Computed values

formula & symmetry & case & theory & remark & result \\
\hline
the first intermediate in the aqueous cleavage of the Si-Si bond of SiH(SiH3)(OH)-SiH3 (a cluster model of silicon) by F⁻ & - & 3 further explicit waters, etchant at 1 mol/L, associative path; at this point: adduct & B3LYP-D4/C-PCM & - & d(Si–Si) for the bond to the leaving group 2.355 Å; Si–F bond distance (new bond) 1.935 Å; entering group–reaction centre–leaving group bond angle 83 deg \\
Co(cyclo[C(CHCH3)CHCHCHCH])(EtCp) adsorbed on Al/Co-terminated CoAl(110) & - & - & optB88-vdW//rev-vdW-DF2 & the same calculation in rev-vdW-DF2 missed its lab check & formation energy referenced to solid Co and gas-phase CH4 and H2 13.03 eV \\
gas-phase reaction Ti(NEtMe)(OMe)3 → Ti(NHMe)(OMe)3 + C2H4 & - & - & ωB97M(2)//PBE0-D3(BJ) & not checked against measurements & heat of reaction at 298 K (ΔH, negative if exothermic) 88.4 kJ mol⁻¹ \\
gas-phase dissociation GaMe2(tBu) → GaMe2 + tBu & - & - & r²SCAN-D4//ωB97X-D3(BJ) & not checked against measurements & bond dissociation energy at 0 K 2.42 eV \\
bare Ru(0001) surface & - & tetrakis(dimethylamido)hafnium adsorbed on a full inhibitor layer of N,N-dimethylaniline (bound by PhNMe2 → C8H10N* + ½ H2; 1.9 per nm²), less one molecule per cell,, simulation cell cross-section 1.57 nm² & transition-state theory on r²SCAN+rVV10 & not checked against measurements; with estimated vibrations & Arrhenius activation energy Ea,des for desorption of the intact molecule, T = 250 °C 2.58 eV; log₁₀ of the Arrhenius prefactor for desorption of the intact molecule, in s⁻¹, at 250 °C 23.6; 150 °C rate constant for desorption as the intact molecule, as log10(k/s⁻¹) -7.2; 250 °C rate constant for desorption as the intact molecule, as log10(k/s⁻¹) -1.3; 350 °C rate constant for desorption as the intact molecule, as log10(k/s⁻¹) 2.7 \\
amorphous In-Zn oxide (In:Zn = 1:2) & - & Zn atom (bonded to 4 O; 3.51 Å from the defect) at an O vacancy (charge 0; the missing O was bonded to 2 In and 2 Zn; nearest metals Zn at 1.7 Å, In at 1.8 Å, In at 2.1 Å, Zn at 2.9 Å and Zn at 3.5 Å) & r²SCAN & such values missed their lab check; a learned potential made the glass; it may ionize in a larger cell & zinc-67 quadrupolar coupling C_Q -12.6 MHz; electric-field-gradient (EFG) asymmetry η 0.53 \\
4H-silicon carbide & - & boron-oxygen pair (B(C)–O(i)), 4H polytype, charge 0, spin 1/2, on the hexagonal site of C, about Cs symmetry, nucleus: C with 4 Si at 1.86 to 1.90 Å, 3.0 Å from the atom with the most spin, mean of 2 alike & r²SCAN on HSE06 geometries & this charge is never the stable one; in a test radical the isotropic part was over 25% off the all-electron value & carbon-13 contact hyperfine coupling 20.3 MHz; dipolar part of the ¹³C hyperfine interaction, (A∥ − A_iso)/2 3.54 MHz \\
Y-substituted wurtzite Al0.75Sc0.25N (16.7% cation-site substitution) & - & no applied stress, one SQS realization with cell contents Al28Sc12Y8N48 & GGA-PBEsol & not checked against measurements & lattice parameter a 3.358 Å; c lattice parameter 5.027 Å \\
interstitial C at the Al3Sc(111)/Ru(0001) coincidence interface & - & one solute atom per 0.87 nm², with Ru strained 2.7% and 2.7% to fit a 3:13 surface-cell match at 16.1° rotation & GGA-PBEsol & the same calculation in r2SCAN missed its lab check; an idealized interface, with no sites tried inside the Ru; the conductor would break within itself first & Rice-Wang change in work of separation per solute atom, solute on the Ru fracture surface (negative if embrittling) -0.77 eV \\
monoclinic HfO2, space group P21/c, doped with cobalt (9.38% of cation sites) and containing 4.69% compensating oxygen vacancies & - & no applied stress, one SQS realization with cell contents Hf29Co3O61 & r²SCAN+rVV10 & - & Z*(Co), mean 2.22 e; Z*(Hf), mean 5.06 e; Z*(O), mean -2.51 e \\
magnesium oxide & Fm-3m, no. 225 & substitutional chlorine impurity at the oxygen site, minimum-energy configuration at every charge state & DD-r²SCAN & not checked against measurements & principal value of the isotropic elastic dipole tensor, P, for q = +1 and EF = E_VBM (positive = expansive) 15.4 eV \\
Cu substituting for Ru at the coincidence interface of RuAl(110) with N-terminated TiN(111) & - & Γ = 1/1.64 atoms/nm², 13:21 interface supercell, twisted by 11.3°, TiN lattice strained 1.7% and -1.2% & r²SCAN & this method missed its lab check; an idealized interface, with no sites tried inside the TiN; the host has moments that may be an artifact & Rice-Wang change in cleavage work per impurity atom (negative when embrittling), impurity left on the TiN side of the cleaved interface 0.91 eV; change in ideal work of separation per unit area on solute segregation, solute remaining on the TiN surface 0.09 J m⁻² \\
H atom adsorbed on bare Cu2O(111) & - & adsorbate density 0.81 nm^-2 & ωB97M-V//r²SCAN+rVV10 & not checked against measurements; distant slab atoms move, so it may depend on the cell's size; the surface is metastable, as it has a lower form & adsorption energy, defined as E(adsorbate/surface) − E(surface) − E(free adsorbate) -2.02 eV; ΔE_ads relative to ½ H2(g) 0.33 eV \\
gas-phase dissociative ionization e⁻ + Mo(EtCp)(CO)2 → Mo(EtCp)(CO)⁺ + CO + 2 e⁻ & - & - & PBE0-D3(BJ)//ωB97X-D3(BJ) & not checked against measurements & thermochemical threshold at 0 K 8.43 eV \\
amorphous InGaZnO4 & - & Ga atom (bonded to 4 O; 3.70 Å from the defect) at an O vacancy holding one H (charge +1; as H on metal; the missing O was bonded to 2 In and 1 Ga; nearest metals Ga at 1.8 Å, In at 2.2 Å, In at 3.0 Å, Ga at 3.7 Å and Ga at 3.7 Å) & r²SCAN & such values missed their lab check; a learned potential made the glass & ⁷¹Ga quadrupole coupling constant (C_Q) -14.6 MHz; electric-field-gradient (EFG) asymmetry η 0.71 \\
rock salt AlN with Ga on 83.3% of the cation sites & - & stress-free, one quasi-random Ga40Al8N48 cell & r²SCAN & the same calculation in r2SCAN+rVV10 missed its lab check & energy difference from the wurtzite phase, E − E_wurtzite 870.0 meV per formula unit \\
non-crystalline In–Ga–Zn oxide with [In]:[Ga]:[Zn] = 10:1:1 & - & O atom (bonded to 3 In and 1 Zn; 3.44 Å from the defect) at interstitial H (charge +1; as a hydroxyl; nearest metals Zn at 2.2 Å, In at 2.6 Å, In at 2.7 Å, In at 2.8 Å and In at 2.9 Å) & LAK on r²SCAN geometries & such values missed their lab check; a learned potential made the glass & C_Q (e²qQ/h) of ¹⁷O 2.17 MHz \\
amorphous Al2O3 with 7.2 OH per nm² & - & reaction Ru(tmm)(CO)3 → Ru(tmm)(CO)2* + CO (Ru(tmm)(CO)3 = tricarbonyl(trimethylenemethane)ruthenium) at a full inhibitor layer of aniline (bound by aniline + OH* → C6H6N* + H2O; 4.5 per nm²), 1.11 nm² cell, gas at 10 Pa & transition-state theory on r²SCAN+rVV10 & not checked against measurements; a surface atom is drawn up, over an unknown barrier; from a constrained structure, not a true saddle; one patch of a glass that a learned potential made; the slab has a lower form; with estimated vibrations & kB T² d ln k/dT for the reaction from the adsorbed state at 250 °C 6.55 eV; log10 of the frequency factor for reaction of the adsorbed molecule in s⁻¹ at 250 °C 13.4; log10 of the surface reaction rate constant relative to the adsorbed state, k in s⁻¹, T = 250 °C -49.7; log10 of the reaction probability per impingement at T = 250 °C -63.8 \\
the reaction AlCl* + H* → Al* + HCl* on Al/Ni-terminated NiAl(110) & - & - & r²SCAN+rVV10//rev-vdW-DF2 & this method puts whole depositions too far uphill & ΔE_rxn (species adsorbed separately) 2.60 eV \\
interstitial H in amorphous In-Ga-Zn-O with an In:Ga:Zn atomic ratio of 2:2:1 & - & q = -1, H–Zn = 1.61 Å, H–In = 2.11 Å, nearest O at 2.42 Å from H & r²SCAN & a learned potential made the glass; this method's wavenumbers just missed their lab check & highest H vibrational frequency in the harmonic approximation 1612 cm-1; net charge on H by Bader partitioning -0.45 e \\
gaseous InFBr & - & name: bromofluoroindium & B2GP-PLYP-D3(BJ)//ωB97X-D3(BJ) & not checked against measurements & vertical ionization potential 9.29 eV; adiabatic IP 8.34 eV; electron affinity (vertical) 2.75 eV; adiabatic electron affinity 3.28 eV; vertical photodetachment energy of the anion 3.63 eV \\
substitutional nitrogen impurity (N_O) in amorphous In-Ga-Zn-O of composition In:Ga:Zn = 2:1:3 & - & - & r²SCAN & a learned potential made the glass; not checked against measurements, and a related check on crystals missed & SD of the (+1/-1) CTL over sites 0.32 eV; standard deviation over sites of the (+1/-1) transition level above the valence band maximum 0.31 eV \\
gas-phase reaction Hf(CH3)2Cp2 + Si(NH2)4 → Hf(NHSi(NH2)3)(CH3)2Cp + CpH & - & second reactant: a molecular model of an amino group; surface modeled: silicon nitride & ωB97X-D3(BJ) & - & H-C distance (new bond, second product) 1.11 Å; Mayer bond order (MBO) of the newly formed H–C bond in the second product 0.92 \\
SnF4(001) & - & reaction Sn(CH3)3* + F* + Al(CH3)3(g) → Sn(CH3)4* + AlF(CH3)2(g) at a top Sn atom (originally bonded to 6 F), 1.65 nm² cell & rev-vdW-DF2//r²SCAN+rVV10 & not checked against measurements; a state is an ion pair, not a neutral adsorbed molecule; a state may be metastable & ΔE_uptake of the ligand -0.89 eV \\